Calculated properties

Within r2SCAN+rVV10, wurtzite AlN alloyed with B and La at 4.17% and 4.17% of the cation sites, respectively (no applied stress, one SQS realization with cell contents Al44B2La2N48) is found to have a mean atomic charge of La from Bader analysis of 1.79 e.

Within r2SCAN+rVV10, La–Sc co-doped polar o-phase ZrO2 (Pca2_1) with La on 3.12% and Sc on 3.12% of cation sites, compensated by vacancies on 1.56% of O sites (no applied stress, one SQS realization with cell contents Zr30LaScO63) is found to have a mean atomic charge of La from Bader analysis of 2.12 e, a mean atomic charge of Zr from Bader analysis of 2.69 e, a mean atomic charge of Sc from Bader analysis of 2.14 e and a mean atomic charge of O from Bader analysis of -1.35 e.

Within r2SCAN+rVV10, tetragonal (P42/nmc) Hf0.5Zr0.5O2 with La on 12.5% of the cation sites and Mo on 6.25% of the cation sites (stress-free, one quasi-random Hf13Zr13La4Mo2O64 cell) (remark: the tetragonal cell is distorted, and is tetragonal only on average) is found to have a mean atomic charge of La from Bader analysis of 2.16 e, a mean atomic charge of Hf from Bader analysis of 2.72 e, a mean atomic charge of Zr from Bader analysis of 2.69 e, a mean atomic charge of Mo from Bader analysis of 2.84 e and a mean atomic charge of O from Bader analysis of -1.32 e.